PBEsol + spin-orbit coupling + Landauer transport predicts that S at the Σ3 (112)[1-10] coherent twin boundary in bcc W (dopant on W site, 8.13 dopant atoms/nm²) (remark: the same calculation in r2SCAN missed its lab check on pure metals' clean boundaries; the solute changed the boundary's structure; may not be converged) has an added area-specific resistance vs. the undoped boundary of 1.21 fΩ m², a resistance-area product of 2.40 fΩ m², an electron reflection coefficient R (mean) of 65.2 % and a Landauer conductance per unit area of 0.2719 ×10¹⁵ S/m².
LAK + Landauer transport gives the F-decorated Σ5(001) twist GB in fcc-Cu (dopant on Cu site, 1.56 dopant atoms/nm²) (remark: the same calculation in r2SCAN missed its lab check on pure metals' clean boundaries; may not be converged) an added area-specific resistance vs. the undoped boundary of 0.095 fΩ m², a resistance-area product of 0.251 fΩ m², an electron reflection coefficient R (mean) of 21.7 % and a Landauer conductance per unit area of 0.8642 ×10¹⁵ S/m².
PBEsol + Landauer transport predicts that Ru substituting for Cu at the Σ5 (310)[001] symmetric tilt grain boundary in θ-CuAl2 (with 1.1 solute atoms per square nanometre) (remark: the same calculation in r2SCAN missed its lab check on pure metals' clean boundaries; may include another fault beside the boundary; the solute hardly binds there; the solute's site lies off the boundary plane; may not be converged) has an added area-specific resistance vs. the undoped boundary of 0.096 fΩ m², a resistance-area product of 0.543 fΩ m², an electron reflection coefficient R (mean) of 34.2 % and a Landauer conductance per unit area of 0.6296 ×10¹⁵ S/m².
LAK + Landauer transport gives NiAl (CsCl-type) Σ9[1-10](221) STGB with Ru on Ni sites (with 4.06 solute atoms per square nanometre) (remark: the same calculation in r2SCAN missed its lab check on pure metals' clean boundaries; a lower structure may exist; the solute hardly binds there; the solute's site lies off the boundary plane; may not be converged) an added area-specific resistance vs. the undoped boundary of 0.020 fΩ m², a resistance-area product of 1.20 fΩ m², an electron reflection coefficient R (mean) of 55.9 % and a Landauer conductance per unit area of 0.4659 ×10¹⁵ S/m².